DFT results

Compound & Space group & System & Theory & Result \\
\hline
Ti3ZrBi2P2 & P3m1 & P3m1-ordered, unlike-pair fraction 27% & PET-OMat-S (machine-learned potential) & volume 19.8 Å^3/atom \\
Pd3Al & I4/mmm & - & DFT (LDA) & DOS near E_F (about ±0.2 eV) 0.490 states/eV per atom; Fermi-surface average of v_F 5.025 10⁵ m/s \\
Na2SnMoN4 & I-4 & - & hybrid DFT (HSE06) & ΔE_f -0.19 eV/atom \\
Sr3Ca3SeTeS4 & C2 & - & GLLB-SC & calculated energy gap 4.08 eV \\
M'-lutetium tantalate & - & ε_biax = -2% in the (100) plane & DFT (r2SCAN) & longest center-to-vertex distance in the Lu coordination polyhedron 2.446 angstrom; relative change in the (100) interplanar spacing 1.231 % \\
K2CdSiTe4 & I-42m & +2% biaxial strain in the (110) plane & DFT-PBEsol & volume 32.8 Å^3/atom \\
LaPt2Pb2 & P4/nmm & constrained to the LaPt2Ge2 lattice & DFT (r2SCAN) & calculated energy gap 0.00 eV \\
Pb6SSeTe4 & Cm & - & r2SCAN+rVV10 & calculated energy gap 0.87 eV \\